Computed values

triclinic TaV2O6 (P1, no. 1) by DFT-HSE06 -> κ-weighted median phonon MFP (HSE06, BTE, 300 K) 56.5 nm, τ_4ph⁻¹/τ_tot⁻¹ for heat-carrying phonons at T = 300 K (HSE06, Boltzmann equation) 2.7 %, increase in lattice thermal conductivity on isotopic purification at 300 K (HSE06) 0.04 %
orthorhombic K3Sc(BO3)2 (Pnnm, no. 58) by r2SCAN0 -> computed min. direct gap 5.99 eV, density 2.92 g cm⁻³, decomposition energy (negative if stable) -16 meV per atom
BaCuO2(O2) (P-1) by DFT-HSE06 -> highest zone-centre vibrational wavenumber from HSE06, excluding the LO shift 1272 1/cm, HSE06 I_IR of the most intense line 607 km/mol per formula unit, total IR intensity per unit volume (HSE06) 19.91 km/mol per Å³, HSE06 intensity of the strongest IR band as a share of the total IR intensity 33 %, position of the strongest IR peak (HSE06) 671 1/cm
hexagonal Ba3As2P (P-62m, no. 189) by r2SCAN+rVV10 -> rigidity modulus 19 GPa, tensile modulus 49 GPa